DFT results

(1 0 0) K$_{3}$OBr surface [P4/mbm, tetragonal], 18.2 Å film | LDA | E$_{vac}$ − E$_{CBM}$: 1.30 eV
(1 0 0) AlHg$_{2}$AgS$_{4}$ surface [I$\bar{4}$2m, tetragonal], 14.4 Å film | vdW-DF3-opt1 | E$_{vac}$ − E$_{CBM}$: 5.47 eV
(11$\bar{2}$0) Ca$_{2}$NBr surface [R$\bar{3}$m, rhombohedral], 5.5 Å film | LDA | E$_{vac}$ − E$_{CBM}$: 2.73 eV
(1 0 0) MgSO$_{4}$ surface [I$\bar{4}$, tetragonal], 13.1 Å film | LDA | E$_{vac}$ − E$_{CBM}$: 3.64 eV
(1 0 0) K$_{2}$HOBr surface [P2$_{1}$/m, monoclinic], 19.0 Å film | r²SCAN | E$_{vac}$ − E$_{CBM}$: 0.65 eV
(11$\bar{2}$0) ZnCd$_{4}$O$_{5}$ surface [R3m, rhombohedral], 7.0 Å film | GGA-PBEsol | E$_{vac}$ − E$_{CBM}$: 5.06 eV
(0 1 0) InTl$_{4}$I$_{5}$ surface [Immm, orthorhombic], 6.9 Å film | GGA-PBEsol | E$_{vac}$ − E$_{CBM}$: 2.64 eV
(10$\bar{1}$0) Cd$_{6}$Se$_{5}$Te surface [P31m, trigonal], 13.1 Å film | r²SCAN | E$_{vac}$ − E$_{CBM}$: 4.25 eV
(11$\bar{2}$0) Zn$_{2}$HgSe$_{2}$Te surface [P3m1, trigonal], 8.4 Å film | BLYP+D3 | E$_{vac}$ − E$_{CBM}$: 3.82 eV
(0 1 0) Bi$_{2}$FeF$_{8}$ surface [C2/m, monoclinic], 3.7 Å film | HISS | E$_{vac}$ − E$_{CBM}$: 2.92 eV
ScYRb$_{2}$S$_{4}$, slab model of the (11$\bar{2}$0) surface, about 8 Å thick, with Cs for the outermost Rb | r²SCAN | E$_{vac}$ − E$_{CBM}$: 1.88 eV
(0 0 1) IrLaO$_{4}$ surface [P2$_{1}$/c, monoclinic], 3.7 Å film | BEEF-vdW | E$_{vac}$ − E$_{CBM}$: 4.23 eV
InCdSbSe, slab model of the (11$\bar{2}$0) surface, about 9 Å thick (on the ordered crystal's own axes) | LDA | E$_{vac}$ − E$_{CBM}$: 4.15 eV
(1 1 0) monoclinic NbAlO$_{4}$ surface [C2/m, monoclinic], 3.6 Å film | mTASK | E$_{vac}$ − E$_{CBM}$: 2.05 eV
Ta2WMoO11 [R3m], sheet, 2 layers | TPSS (remark: doubtful) | E$_{vac}$ − E$_{CBM}$: 6.10 eV
AlSiO$_{3}$, slab model of the (10$\bar{1}$0) surface, about 8 Å thick (on the ordered crystal's own axes), with S for the outermost O | GGA-PBEsol | E$_{vac}$ − E$_{CBM}$: 2.79 eV